First-principles data

We ran PBE+D3(BJ) on NbMoSe<sub>3</sub>Te (P3m1, No. 156) and found that its DOS near E<sub>F</sub> (about ±0.2 eV) is 0.474 states/eV per atom.
When SrZnF<sub>4</sub> (Cmc2<sub>1</sub>, No. 36) is calculated with DFT (r2SCAN), the mass density is 4.638 g/cm3, the nearest-neighbor distance averaged over all atoms is 2.073 Å, the cell parameter a is 4.013 Å, the b-axis length is 14.55 Å, the cell parameter along the c axis is 5.619 Å and the mean bond length between the Sr site and its 9 nearest neighbours is 2.602 Å.
We ran DFT (r2SCAN) on KNaI<sub>2</sub> (R-3m, No. 166) and found that its electron effective mass is 0.31 m0.
We ran DFT (PBE) on Cu<sub>2</sub>InAlSe<sub>4</sub> (P-3m1, No. 164) and found that its electron effective mass is 0.13 m0.
When Sr2ZrHfO6 (I4/m) is calculated with DFT (PBEsol), the cell parameter a is 5.730 Å, the cell parameter along the c axis is 8.302 Å, the mass density is 6.592 g/cm3 and the nearest-neighbor distance averaged over all atoms is 2.180 Å.
When Zr<sub>4</sub>V<sub>4</sub>W<sub>3</sub>Re (C2/m, No. 12) (uniaxial ε_[100] = +2%, ε<sub>⊥</sub> = 0) is calculated with DFT (PBE), the nearest-neighbor distance averaged over all atoms is 2.789 Å, the distance from rhenium to the closest atom in its first coordination shell is 2.626 Å and the first-shell Re bond distance (max.) is 2.652 Å.
We ran DFT (LDA) on ZrTa<sub>3</sub>AlC<sub>5</sub> (R3m, No. 160) (uniaxial strain ε = -0.75% along [0001]) and found that its cell parameter a is 3.142 Å, its cell parameter along the c axis is 38.04 Å, its mass density is 11.04 g/cm3, its nearest-neighbor distance averaged over all atoms is 2.201 Å, its distance from tantalum to the closest atom in its first coordination shell is 2.192 Å and its first-shell Ta bond distance (max.) is 2.214 Å.
When Li6AsO5Cl (F-43m) (+0.75% biaxial strain in the (001) plane) is calculated with DFT (PBEsol), the mass density is 2.588 g/cm3, the nearest-neighbor distance averaged over all atoms is 1.932 Å, the distance from lithium to the closest atom in its first coordination shell is 1.939 Å, the first-shell Li bond distance (max.) is 1.967 Å and the strain along the (001) plane normal is -0.672 %.
When wurtzite BeO (uniaxial strain ε = +0.8% along [0001]) is calculated with DFT (PBEsol), the cell parameter a is 2.693 Å, the cell parameter along the c axis is 4.413 Å, the mass density is 2.998 g/cm3, the nearest-neighbor distance averaged over all atoms is 1.647 Å, the distance from oxygen to the closest atom in its first coordination shell is 1.647 Å and the first-shell O bond distance (max.) is 1.663 Å. In experiments on unstrained BeO (P63mc), a = 2.69 Å. In experiments on unstrained BeO (wurtzite, P63mc), the density is 3.02 g/cm³ (ceramic, 298 K).
When rock salt NaBr (Fm-3m, No. 225) is calculated with PBEsol0, the theoretical E<sub>g</sub> is 5.99 eV. When NaBr (Fm-3m) is measured, the band gap is 7.5 eV (NaCl structure, approximate value).
When HgBi<sub>3</sub> (Pm-3m, No. 221) is calculated with PBE+SOC (remark: doubtful), the average Fermi velocity is 4.120 10⁵ m/s.
When HgZnS<sub>2</sub> (P6<sub>3</sub>mc, No. 186) (uniaxial strain ε = +1.5% along [1-100]) is calculated with PET-OMAD-S+D3(BJ) (machine-learned potential), the volume per atom is 21.5 Å^3/atom.